DFT results

compound & system & functional & remark & calculated band gap (counting any defect levels) [eV] \\
\hline
Pca2₁ Hf$_{0.5}$Zr$_{0.5}$O$_2$ with 12.5% La on cation sites, compensated by vacancies on 3.12% of O sites & (001) layer biaxially strained by 0%, one Hf$_{14}$Zr$_{14}$La$_4$O$_{62}$ quasirandom cell, no configurational averaging & HSE06 on r²SCAN+rVV10 geometries & not checked against measurements & 5.30 \\